DFT results

| Formula | Space group | Functional | Result |
|---|---|---|---|
| tetragonal copper cadmium fluoride Cu$_{2}$CdF$_{8}$ | I422 | r2SCAN + SOC | valence-band spin-splitting energy 0.00 meV; spin-splitting energy ΔE (CB) 2 meV; spin-splitting coefficient α$_{CB}$ 0.11 eV Å |
| monoclinic sodium palladium indium oxide Na$_{3}$PdIn$_{2}$O$_{6}$ | C2/m | DFT (r2SCAN) | separation of the two highest valence bands in the VBM spin channel 1.12 eV |
| monoclinic Fe$_{2}$CaSi$_{4}$O$_{12}$ | C2 | hybrid DFT (HSE06) | max abs(m) in Fe atomic spheres 4.09 μB; max abs(m) in O atomic spheres 0.12 μB |
| monoclinic NiLaPoO$_{6}$ | C2 | r2SCAN+U shifted to the HSE06 gap | n(0) 2.15; ion-clamped dielectric constant 4.64; n at 589 nm 2.27; birefringence in the long-wavelength limit 0.205; birefringence (λ = 589 nm) 0.257; direct absorption edge (α = 1 μm⁻¹) 2.67 eV |